Calculated properties

1. 3C-silicon carbide in F-43m, cubic, Ti_i defect, charge state +4, free-carrier scattering neglected: HSE06 (partly with r2SCAN force constants) + T-matrix and Boltzmann transport (remark: the same calculation in r2SCAN missed its lab check on dopants that give free carriers; the defect's scattering is probably a little low; may not be converged in the phonon mesh; from a small supercell, whose images affect the defect strongly) defect concentration for a 10% reduction in lattice thermal conductivity at 300 K 3.7e+18 cm⁻³, defect concentration for a 50% reduction in lattice thermal conductivity at 300 K 6.4e+19 cm⁻³
2. zinc-blende gallium(III) phosphide in F-43m, cubic, O_P defect, charge state +1, free-carrier scattering neglected: HSE06 (partly with r2SCAN force constants) + T-matrix and Boltzmann transport (remark: the same calculation in r2SCAN missed its lab check on dopants that give free carriers; the defect's scattering is probably a little low) defect concentration for a 10% reduction in lattice thermal conductivity at 300 K 9.5e+17 cm⁻³, defect concentration for a 50% reduction in lattice thermal conductivity at 300 K 2.7e+19 cm⁻³
3. alpha-aluminium oxide in R-3c, rhombohedral, Ga_Al defect, uncharged defects, mean over crystal directions: r2SCAN + T-matrix and Boltzmann transport (remark: this method missed its lab check) defect concentration for a 10% reduction in lattice thermal conductivity at 300 K 6e+19 cm⁻³
4. zinc-blende aluminium phosphide in F-43m, cubic, O_i defect, charge state -2, free-carrier scattering neglected: r2SCAN + T-matrix and Boltzmann transport (remark: this method missed its lab check on dopants that give free carriers; the defect's scattering is probably a little low) defect concentration for a 10% reduction in lattice thermal conductivity at 300 K 6.2e+18 cm⁻³, defect concentration for a 50% reduction in lattice thermal conductivity at 300 K 8.2e+19 cm⁻³
5. bixbyite indium sesquioxide, Ge_In defect, +1 charge state on the S6 indium site, excluding phonon scattering by free carriers: r2SCAN + T-matrix and Boltzmann transport (remark: this method missed its lab check on dopants that give free carriers; the defect's scattering is probably a little low) defect concentration for a 10% reduction in lattice thermal conductivity at 300 K 2.4e+20 cm⁻³
6. ZnInGaO4 in R3m, As on Zn's site, ordered model, charge +3, no free-carrier scattering, averaged over directions: PBEsol (partly with r2SCAN force constants) + T-matrix and Boltzmann transport (remark: the same calculation in r2SCAN missed its lab check on dopants that give free carriers; the defect's scattering is probably a little low; the real, disordered material conducts heat much less well) defect concentration for a 10% reduction in lattice thermal conductivity at 300 K 2e+19 cm⁻³, defect concentration for a 50% reduction in lattice thermal conductivity at 300 K 4.1e+20 cm⁻³
7. w-aluminum nitride, Mo_Al defect, direction-averaged, defect charge +3, carrier-phonon scattering not included: HSE06 (partly with r2SCAN force constants) + T-matrix and Boltzmann transport (remark: the same calculation in r2SCAN missed its lab check on dopants that give free carriers; the defect's scattering is probably a little low; from a small supercell, whose images affect the defect strongly) defect concentration for a 10% reduction in lattice thermal conductivity at 300 K 3.2e+18 cm⁻³, defect concentration for a 50% reduction in lattice thermal conductivity at 300 K 4.3e+19 cm⁻³
8. zinc-blende GeSi in F-43m, cubic, Pt_Ge defect, ordered model, charge q = 0: r2SCAN + T-matrix and Boltzmann transport (remark: this method missed its lab check; rough, as its electronic state depends on the k-points; the real, disordered material conducts heat much less well; rough, as an atom is too loosely held to be harmonic) defect concentration for a 10% reduction in lattice thermal conductivity at 300 K 5.1e+17 cm⁻³, defect concentration for a 50% reduction in lattice thermal conductivity at 300 K 9.8e+18 cm⁻³
9. periclase (magnesia), As_Mg defect, charge state +1, free-carrier scattering neglected: PBEsol (partly with r2SCAN force constants) + T-matrix and Boltzmann transport (remark: the same calculation in r2SCAN missed its lab check on dopants that give free carriers; the defect's scattering is probably a little low) defect concentration for a 10% reduction in lattice thermal conductivity at 300 K 3.6e+19 cm⁻³, defect concentration for a 50% reduction in lattice thermal conductivity at 300 K 5.5e+20 cm⁻³
10. zinc-blende boron phosphide in F-43m, cubic, Be_B defect, charge state -1, free-carrier scattering neglected: HSE06 (partly with r2SCAN force constants) + T-matrix and Boltzmann transport (remark: the same calculation in r2SCAN missed its lab check on dopants that give free carriers) defect concentration for a 10% reduction in lattice thermal conductivity at 300 K 2e+19 cm⁻³, defect concentration for a 50% reduction in lattice thermal conductivity at 300 K 3.2e+20 cm⁻³
11. c-boron nitride, Cr_B defect, defect charge +1, spin moment 2 μ_B, phonon-electron scattering not included: HSE06 (partly with r2SCAN force constants) + T-matrix and Boltzmann transport (remark: the same calculation in r2SCAN missed its lab check on dopants that give free carriers; the defect's scattering is probably a little low; leaves out scattering by the defect's spin or reorientation; from a small supercell, whose images affect the defect strongly) defect concentration for a 10% reduction in lattice thermal conductivity at 300 K 3.2e+18 cm⁻³, defect concentration for a 50% reduction in lattice thermal conductivity at 300 K 6.5e+19 cm⁻³
12. wurtzite GaN in P63mc, B on Ga's site, neutral, averaged over directions: PBEsol (partly with r2SCAN force constants) + T-matrix and Boltzmann transport (remark: the same calculation in r2SCAN missed its lab check; from a small supercell, whose images affect the defect strongly) defect concentration for a 10% reduction in lattice thermal conductivity at 300 K 1.4e+19 cm⁻³, defect concentration for a 50% reduction in lattice thermal conductivity at 300 K 2.4e+20 cm⁻³
13. diamond (carbon), Pd_C defect, charge state +2, free-carrier scattering neglected: PBEsol (partly with r2SCAN force constants) + T-matrix and Boltzmann transport (remark: the same calculation in r2SCAN missed its lab check on dopants that give free carriers; from a small supercell, whose images affect the defect strongly) defect concentration for a 10% reduction in lattice thermal conductivity at 300 K 1.5e+18 cm⁻³, defect concentration for a 50% reduction in lattice thermal conductivity at 300 K 2.3e+19 cm⁻³
14. rutile SnO2 in P42/mnm, Zr on Sn's site, neutral, averaged over directions: r2SCAN + T-matrix and Boltzmann transport (remark: this method missed its lab check) defect concentration for a 10% reduction in lattice thermal conductivity at 300 K 1.5e+20 cm⁻³
15. alpha-gallia, H_O defect, direction-averaged, defect charge +1, carrier-phonon scattering not included: r2SCAN + T-matrix and Boltzmann transport (remark: this method missed its lab check on dopants that give free carriers; the defect's scattering is probably a little low) defect concentration for a 10% reduction in lattice thermal conductivity at 300 K 1.7e+20 cm⁻³
16. diamond cubic silicon, Al_i defect, charge state +1, free-carrier scattering neglected: PBEsol (partly with r2SCAN force constants) + T-matrix and Boltzmann transport (remark: the same calculation in r2SCAN missed its lab check on dopants that give free carriers; from a small supercell, whose images affect the defect strongly) defect concentration for a 10% reduction in lattice thermal conductivity at 300 K 1.5e+19 cm⁻³, defect concentration for a 50% reduction in lattice thermal conductivity at 300 K 3e+20 cm⁻³